Simulation summary

C on O's site next to N on O's site in alpha-Al2O3 (R-3c) (charge 0, spin 1/2, about C1 symmetry, nucleus: Al with 5 O at 1.85 to 2.06 Å, 2.38 Å from the atom with the most spin) was studied in PBEsol on HSE06 geometries (remark: the isotropic part lacks core polarization), where its isotropic ²⁷Al hyperfine coupling a equals 46.5 MHz and its axial ²⁷Al hyperfine coupling b (A∥ = a + 2b) equals 7.09 MHz.
Substitutional C on the N site in w-aluminum nitride (charge +2, spin 1/2, about Cs symmetry, nucleus: Al with 3 N at 1.81 Å and 1 C at 2.00 Å, 2.0 Å from the atom with the most spin) was studied in DD-PBE0 on HSE06 geometries (remark: this charge is never the stable one; the ground state is unsure; the isotropic part lacks core polarization), where its isotropic ²⁷Al hyperfine coupling a equals -10.6 MHz and its axial ²⁷Al hyperfine coupling b (A∥ = a + 2b) equals 0.91 MHz.